Calculated properties

Sr2ZrTiO6 (P4/mmm) | HSE06 | calculated bandgap energy: 3.82 eV